Calculated properties

Compound	Symmetry	Case	Functional	Remark	E_vac − E_VBM [eV]
silver titanium fluoride (AgTiF6)	P-1	(001) surface, outermost layer half a plane of Ag, subsurface 2 F, from the bulk band edges	r2SCAN	-	9.29
BaCaSiS4(10-1) surface	P2_1/m	outermost layer Ca, subsurface 3 S, from the bulk band edges	HSE06	-	5.17
magnesium zinc sulfide (MgZnS2)	P3m1	(11-20) surface, outermost layer MgZnS2, subsurface MgZnS2, from the bulk band edges	r2SCAN	-	6.43
C10H8N14Zn(1-10) surface	P-1	outermost layer N, subsurface half a plane of H, N (out of CN), CH (out of ZnC2H2N3), N, 2 C (out of C2N), N, N (out of C2N), C, H, ZnCHN3 (out of ZnC2H2N3), H, N, C (out of CN), half a plane of H, HN4, C, C and CH, from the bulk band edges	HSE06	-	6.05
Ca2WO5	C2	(20-1) surface, ending in Ca over O, from the bulk band edges	HSE06	-	6.30
Sr3IrO6	R-3	(11-20) surface, ending in SrO (out of SrO2) over SrO2, 2 O, 2 Ir, 2 O, SrO2, SrO2 and 2 Sr, from the bulk band edges	HSE06	-	5.19
Cs2Cu3ZrF12	R-3m	(0001) surface, ending in 3 F over 3 Cu, from the bulk band edges	HSE06	-	8.20
La2Si3O9(0001) surface	P6_3/m	outermost layer La, subsurface 3 O, from the bulk band edges	r2SCAN	-	2.93
strontium copper sulfide (SrCu2S2)	Pnma	(210) surface, outermost layer Cu, subsurface Cu and Sr, from the bulk band edges	r2SCAN	-	3.96
RbGd2CuSe4	Cmcm	(001) surface, ending in half a plane of RbCuSe over Se, from the bulk band edges	HSE06	-	5.03
CaCuSi4O10	P4/ncc	(001) surface, ending in half a plane of Ca over CuO4, from the bulk band edges	HSE06	-	5.96
SiSeS(100) surface	C2/m	outermost layer Se, subsurface S, from the bulk band edges	r2SCAN+rVV10	-	6.06
strontium zinc fluoride (Sr4Zn3F14)	P-62m	(10-10) surface, outermost layer F, subsurface Sr2ZnF4, from the bulk band edges	HSE06	-	8.84
gadolinium copper oxide (Gd2CuO4)	Cmce	(111) surface, outermost layer half a plane of O, subsurface 2 Gd, from the bulk band edges	r2SCAN	-	4.76
weberite-type La3TaO7(110) surface	Cmcm	outermost layer half a plane of O, subsurface 3 O, from the bulk band edges	r2SCAN	-	6.42
tetragonal SrHfO3(100) surface	I4/mcm	outermost layer O, subsurface SrHfO, from the bulk band edges	r2SCAN	-	6.52
strontium gallium niobium oxide (Sr2GaNbO6)	I4/m	(100) surface, outermost layer 2 O, subsurface Sr2GaNbO2, from the bulk band edges	HSE06	-	7.54
SrGaSbO(10-10) surface	P6_3mc	outermost layer half a plane of Ga2O2, subsurface SrSb, from the bulk band edges	HSE06	-	3.90
calcium vanadium oxide (Ca5VO6)	C2/m	(131) surface, outermost layer Ca5VO6, subsurface Ca5VO6, from the bulk band edges	HSE06	-	2.64
protactinium chloride (PaCl5)	C2/c	(010) surface, outermost layer Cl, subsurface 2 Cl, from the bulk band edges	HSE06	-	8.96
platinum indium gallium oxide (PtIn6Ga2O8)	Fm-3m	(111) surface, outermost layer 3 O, subsurface In3Ga, from the bulk band edges	r2SCAN	-	5.49
strontium gallium phosphide (Sr3GaP3)	Cmce	(201) surface, outermost layer Sr, subsurface P, P, Sr and Ga, from the bulk band edges	HSE06	-	4.15
magnesium zinc selenide (MgZnSe2)	R3m	(11-20) surface, outermost layer MgZnSe2, subsurface MgZnSe2, from the bulk band edges	HSE06	-	6.51
UTe4Br5	P-1	(001) surface, ending in Br over Br and Br, from the bulk band edges	r2SCAN+rVV10	-	6.10
CaAgF3	Pnma	(100) surface, ending in 2 F over AgF, from the bulk band edges	r2SCAN	-	6.26
copper gallium aluminum sulfide (Cu2GaAlS4)	I-4	(101) surface, outermost layer S, subsurface Ga, S and Al, from the bulk band edges	r2SCAN	-	5.53
cubic BaF2(111) surface	-	outermost layer F, subsurface Ba, from the bulk band edges	r2SCAN	-	7.90
holmium zinc sulfide (Ho2ZnS4)	Pnma	(110) surface, outermost layer 2 S, subsurface ZnS2, from the bulk band edges	r2SCAN	4f levels left out	6.70
copper ruthenium fluoride (CuRuF6)	P-1	(1-11) surface, outermost layer half a plane of F, subsurface 2 F and CuRu, from the bulk band edges	r2SCAN	-	7.12
Sr3Sn2O7	Cmcm	(100) surface, ending in O over Sr, from the bulk band edges	HSE06	-	5.39
bismuth scandium molybdenum oxide (BiScMoO6)	P-31c	(10-12) surface, outermost layer 2 O, subsurface O, from the bulk band edges	r2SCAN	-	6.31
C2H2AgClN2S2(010) surface	P2_12_12_1	outermost layer H (out of NH), subsurface Cl, S, AgC, N (out of NH) and C, from the bulk band edges	r2SCAN+rVV10	-	5.72